{"formula": "SnRh3B", "sg": "Pm-3m", "xc": "r2SCAN", "magnetization M [μB/atom]": 0.00}
{"formula": "Rh15Co8NiS32", "sg": "R-3m", "xc": "r2SCAN", "remark": "the magnetic order is undecided", "magnetization M [μB/atom]": 0.02}
{"formula": "LiBi3Si2O9", "sg": "P21/c", "xc": "r2SCAN", "magnetization M [μB/atom]": 0.00}
{"formula": "CdMgBaSe3", "sg": "Cmcm", "xc": "r²SCAN+rVV10", "magnetization M [μB/atom]": 0.00}
{"formula": "HfTiC2", "sg": "R-3m", "xc": "r²SCAN+rVV10", "magnetization M [μB/atom]": 0.00}
{"formula": "Na2ZnBr4", "sg": "Pnma", "xc": "r²SCAN+rVV10", "magnetization M [μB/atom]": 0.00}
{"formula": "PtFe8", "sg": "I4/mmm", "xc": "r2SCAN", "magnetization M [μB/atom]": 2.49}
{"formula": "ZrLa2N3", "sg": "P-3m1", "xc": "r2SCAN", "magnetization M [μB/atom]": 0.00}
{"formula": "Be (beryllium)", "sg": "P63/mmc", "xc": "r²SCAN+rVV10", "magnetization M [μB/atom]": 0.00}
{"formula": "BaBi2O6", "sg": "P-31m", "xc": "r2SCAN", "magnetization M [μB/atom]": 0.00}
{"formula": "Cr4AlCuS8", "sg": "F-43m", "xc": "r2SCAN", "magnetization M [μB/atom]": 0.00}
{"formula": "CaGeN", "sg": "R-3m", "xc": "r2SCAN", "magnetization M [μB/atom]": 0.00}
{"formula": "NiSO4 (nickel sulphate)", "sg": "Cmcm", "xc": "r2SCAN", "magnetization M [μB/atom]": 0.00}
{"formula": "Ta2CuTe4", "sg": "Pm", "xc": "r2SCAN", "magnetization M [μB/atom]": 0.00}
{"formula": "GaNaCs2P2", "sg": "Ibam", "xc": "r2SCAN", "magnetization M [μB/atom]": 0.00}
{"formula": "Cu2Pd", "sg": "P-3m1", "xc": "r2SCAN", "magnetization M [μB/atom]": 0.00}
{"formula": "Sc8C3N", "sg": "R-3m", "xc": "r2SCAN", "magnetization M [μB/atom]": 0.00}
{"formula": "Ru3ZrB", "sg": "Pm-3m", "xc": "r2SCAN", "magnetization M [μB/atom]": 0.00}
{"formula": "Li2CdGeO4", "sg": "Pmn21", "xc": "HSE06", "magnetization M [μB/atom]": 0.00}
{"formula": "NbIn24As7O56", "sg": "C2", "xc": "r2SCAN", "magnetization M [μB/atom]": 0.00}
{"formula": "CsYCdSe3", "sg": "Cmcm", "xc": "HSE06", "magnetization M [μB/atom]": 0.00}
{"formula": "ordered Sc4.5Al1.5N", "sg": "P-3m1", "xc": "r2SCAN", "remark": "the magnetic order is undecided", "magnetization M [μB/atom]": 0.13}
{"formula": "Nb3MoO8", "sg": "Cm", "xc": "r²SCAN+U+rVV10", "magnetization M [μB/atom]": 0.00}
{"formula": "TaHf2Si2", "sg": "P4/mbm", "xc": "r2SCAN", "magnetization M [μB/atom]": 0.00}
{"formula": "SnPd6Sr2", "sg": "C2/m", "xc": "r²SCAN+rVV10", "magnetization M [μB/atom]": 0.00}
{"formula": "NiMgLa2O6", "sg": "C2/m", "xc": "r²SCAN+U", "magnetization M [μB/atom]": 0.00}
{"formula": "wurtzite lithium bromide", "xc": "r2SCAN", "magnetization M [μB/atom]": 0.00}
{"formula": "ZrY15Si16", "sg": "Cmm2", "xc": "r2SCAN", "magnetization M [μB/atom]": 0.00}
{"formula": "ordered Rb0.5Li0.5Cl", "sg": "Cmcm", "xc": "r2SCAN", "magnetization M [μB/atom]": 0.00}
{"formula": "Bi2TlAu2", "sg": "P4/nmm", "xc": "r²SCAN+rVV10", "magnetization M [μB/atom]": 0.00}
{"formula": "Hf4Ca23GeO32", "sg": "Cm", "xc": "r2SCAN", "magnetization M [μB/atom]": 0.00}
{"formula": "Zn4Cu7Ge", "sg": "P-1", "xc": "r2SCAN", "magnetization M [μB/atom]": 0.00}